First-principles data

bare (111)-oriented nickel surface, ordered monolayer of the phosphonic acid C11H23O3P (R-PO(OH)2 → RPO3H* + ½ H2, R = undec-10-enyl), surface density 4.81 molecules per nm², 1 in each cell by r2SCAN+rVV10 on rev-vdW-DF2 geometries (remark: this kind of calculation missed its lab check; such changes were mostly too negative) => coating-induced work function change -0.81 eV
third transition state for Si–N bond cleavage by aqueous HF2⁻ in the silicon nitride cluster model SiF3-NHSiH3, 2 further explicit waters, etchant at 1 mol/L, associative path; at this point: Si-O forms and H transfer by ωB97M-V/SMD//B3LYP-D4 => Wiberg index of the scissile Si–N bond to the leaving group 0.49, IAO net charge q(Si) of the central atom 2.04 e, IAO charge on the leaving N -0.98 e, Wiberg bond index of the forming Si–O bond 0.05
Ni3Si (#221), Cl at a vacancy trap on the Si sublattice by PBEsol on rescaled r2SCAN geometries (remark: not checked against measurements; the small cell strains the interstitial, raising its energy) => log10 of the vacancy concentration per host atom required to trap 50% of the Cl at 100 °C -78.0, log10 of the vacancy concentration per host atom required to trap 50% of the Cl at 400 °C -43.3, log10 of the vacancy concentration per host atom required to trap 50% of the Cl at 800 °C -27.2
amorphous Si2N2O with 1.7 NH2, 3.4 OH and 3.4 NH per nm², Hf atom (bonded to 4 O, and to O of the surface) of intact adsorbed Hf(OMe)4, coverage 0.85 per nm² by r2SCAN ΔSCF on r2SCAN+rVV10 geometries (remark: its lab check passed, but had no case like this; one small patch, and a learned potential made the glass; the surface is metastable, as it has a lower form; its calibration, in a metal, may not carry over; less sure for a transition metal in a compound) => BE(Hf 4f7/2) relative to E_vac of the surface prior to adsorption (single-line experimental calibration) 21.25 eV